First-principles data

SiGe5C6 [#157], (10-10) facet, d_slab = 9.5 Å by DFT-PBEsol => calculated band gap 0.36 eV
Ir5CoAl6 [Cmmm], neutral Al-on-Ir antisite (site 3 of 3), 36-atom cell by DFT-PBE => mean outward shift of the defect site's first shell of neighbours 0.053 Å, largest shift of a host atom 0.063 Å
Al5Ga3B2As10 [#160] by DFT-PBE => volume 22.0 Å³/atom
MoPb2 [#181] by r2SCAN+rVV10 (remark: doubtful: it includes the strain energy of another functional's geometry) => formation energy 0.67 eV/atom
Mo2Se3Te [Pmc21] by PET-MAD-S 1.6+D3(BJ) (machine-learned potential) => lowest optical phonon at the zone centre (negative if imaginary) 24.86 cm⁻¹
TaV4 [#12], (1 1 0) facet, d_slab = 4.1 Å by DFT-PBEsol => density of states within about 0.2 eV of the Fermi level 1.964 states/eV per atom
Nb by DFT-PBEsol => lattice constant a 3.266 Å, density 8.853 g/cm³, mean distance to the nearest neighbour 2.829 Å, shortest distance between two atoms 2.829 Å [observed: a = 3.294 Å (bcc, 293 K, X-ray diffraction), density 8.6 g/cm³ (wire)]
SnGeTe2 [#6] by SCAN => calculated widest gap near the Fermi level 0.227 eV, calculated gap between filled and empty levels 0.227 eV
Sr2AlInSn2 [#186] by PET-MAD-S 1.6 (machine-learned potential) => bulk modulus 38 GPa
Mg2GeSiN4 [P21] by PBE+D3(BJ) => calculated widest gap near the Fermi level 3.721 eV, calculated gap between filled and empty levels 3.721 eV
Zr2VW3Si3 [#38] by DFT-r2SCAN => density 10.10 g/cm³, mean distance to the nearest neighbour 2.569 Å, lattice constant a 3.380 Å, lattice constant b 12.05 Å, lattice constant c 7.014 Å, mean distance from Zr to its 11 nearest neighbours 2.888 Å
VSnS2Se2, ultrathin sheet by PW91 => work function 5.75 eV